Simulation summary

Q: What does r2SCAN give for Cu5Pt6P [C2/m]?
A: The ħω_p is 5.03 eV, the Fermi-surface rms average of v_F is 6.04 ×10⁵ m/s, the ρ·λ is 12.5 ×10⁻¹⁶ Ω m², the lowest Drude plasma frequency is 4.33 eV, the Drude plasma energy (maximum over directions) is 6.02 eV and the figure of merit ρλ along the optimal transport axis is 9.14 ×10⁻¹⁶ Ω m².

Task: estimate the r2SCAN result for AgPd2Ni [P4/mmm].
Answer: ħω_p 4.98 eV, Fermi-surface rms average of v_F 4.99 ×10⁵ m/s, ρ·λ 11.6 ×10⁻¹⁶ Ω m², lowest Drude plasma frequency 3.98 eV, Drude plasma energy (maximum over directions) 5.41 eV and figure of merit ρλ along the optimal transport axis 9.60 ×10⁻¹⁶ Ω m²